compound; space group; functional; remark; result
BiGaO3; Cm; DFT-LDA; -; hole mass (harmonic mean over directions) 0.817 m_e
ZrCoNiZn; F-43m, no. 216; PET-OMat-S (machine-learned potential); without LO-TO splitting; highest zone-center phonon frequency 222 cm-1